Computed values

MgPb₄S₅ (magnesium lead sulfide) [R3m, no. 160]; rev-vdW-DF2; hole mass (harmonic mean over directions) 0.973 m_e
Na₂YAsO₄ [P2/m, no. 10]; GGA-PBEsol; hole mass (harmonic mean over directions) 0.995 m_e; shear modulus (Hill average) 55.91 GPa; Young's modulus (Hill average) 139.8 GPa; Poisson's ratio (Hill average) 0.251; longitudinal speed of sound in a polycrystal 6.166 km/s
BSiPN₄ [R3, no. 146]; GGA-PBEsol; hole mass (harmonic mean over directions) 1.144 m_e; shear modulus (Hill average) 87.03 GPa; Young's modulus (Hill average) 229.8 GPa; elastic constant C11 444.8 GPa; elastic constant C12 121.4 GPa
langasite-type Ca₃Al₃Si₂NbO₁₄; GGA-PBEsol (remark: doubtful); hole mass (harmonic mean over directions) 2.934 m_e